When Ba2CuO2Br [R-3m] is calculated with DFT (r2SCAN), the bulk modulus is 45 GPa. When Ag₂GeS₃ [P2₁/c] is calculated with DFT (r2SCAN), the bulk modulus is 39 GPa. We ran r2SCAN+rVV10 on K₂HfO₃ [P6₃/mcm] and found that its bulk modulus is 90 GPa. When Y₃Cu₃Sb₄ [I4̄3d] is calculated with r2SCAN+rVV10, the bulk modulus is 86 GPa.